[rev-vdW-DF2//r²SCAN+rVV10] Si(111), with one H on each top Si atom, etch step (*Si)2SiF2 + HF(g) → (*Si)SiF3 + *SiH (HF breaking the Si-Si back bond; once the site has reacted with 1 HF), 1.15 nm² cell (remark: r2SCAN+rVV10 missed its lab check on barriers): activation energy E_a, referenced to the adsorbed state = 1.23 eV, energy of the TS referenced to the separated reactants = 0.98 eV, transition-state energy relative to the final state, E_TS − E_FS = 2.05 eV
[ωB97M-V//r²SCAN+rVV10 with a CCSD(T) cluster correction] OH-terminated amorphous SiO2 (4.1 OH/nm²), reaction O-H* + (O)2GaMe* → (O)3Ga* + CH4 (later ligand exchange; following O-H* + GaMe3 → O-GaMe2* + CH4 and then O-H* + O-GaMe2* → (O)2GaMe* + CH4; the grafted Ga is bonded to two O of the surface), 1.45 nm² surface cell (remark: r2SCAN+rVV10 missed its lab check on barriers; may be largely strain; one patch of a glass that a learned potential made): reaction barrier = 2.50 eV, reverse barrier from the adsorbed products = 1.31 eV
[optB88-vdW//r²SCAN+rVV10] Cu (111), bare, reaction HCOOH → CHO2* + H* (by C-H scission), 0.88 nm² supercell (remark: r2SCAN+rVV10 missed its lab check on barriers): activation energy E_a referenced to the adsorbed state = 1.30 eV, transition-state energy referenced to the reactants at infinite separation = 0.85 eV
[r²SCAN+rVV10] clean Si(001)-2×1 at an in-plane strain of −3.0%, reaction Ge (second layer) + Si (top layer) → Ge (top layer) + Si (second layer) (direct exchange between the top two layers; the two bonded atoms swap places directly, with no adatom or vacancy to help), 2.22 nm² surface cell (remark: not checked against measurements; a bare dimer is flat rather than buckled in some state): reaction barrier = 1.42 eV, reverse barrier height E_b,rev = 1.79 eV, overall activation energy, largest rise from any state to a later one = 1.42 eV
[RPBE//r²SCAN+rVV10] H-covered Ge(110), reaction Si3H8(g) + H* → Si2H5* + SiH4(g) (exchange with a surface group; the molecule's Si atom gives one of its own H atoms to the leaving group, and takes the surface's) at a surface Ge atom, 1.36 nm² cell (remark: not checked against measurements): E_a (relative to the adsorbed state) = 1.76 eV, apparent barrier referenced to separated reactants = 1.99 eV, reverse barrier from the adsorbed products = 1.90 eV, overall energy barrier including desorption (largest rise from any state to a later one) = 1.99 eV
[rev-vdW-DF2//r²SCAN+rVV10] bare TiN(100) slab, reaction thiophene → C4H4S* (with its ring open), 1.16 nm² supercell (remark: r2SCAN+rVV10 missed its lab check on barriers): activation energy E_a referenced to the adsorbed state = 0.84 eV, transition-state energy referenced to the reactants at infinite separation = -0.07 eV
[RPBE//r²SCAN+rVV10] otherwise H-covered 4H-SiC(0001) with bilayer steps, reaction SiH3* → SiH2* + H* (decomposition of an adsorbed fragment; the group's H moves to a surface C atom that is two bonds from its site) at two neighbouring atoms of a step's edge (C-SiH3 and bare C), 2.62 nm² cell (remark: r2SCAN+rVV10 missed its lab check on barriers): reaction barrier = 0.64 eV, reverse barrier height E_b,rev = 1.37 eV
[rev-vdW-DF2//r²SCAN+rVV10] Mo (110), bare, reaction C2H5S* → C2H4 + SH* at a full inhibitor layer of diethyl sulfide (bound by Et2S → C2H5S* + C2H5*; 2.6 per nm²), 1.54 nm² supercell (remark: r2SCAN+rVV10 missed its lab check on layers' densities and losses; a higher saddle may lie on the way; the reference surface relaxed to a lower form; the saddle may be that of another motion): activation energy barrier = 1.35 eV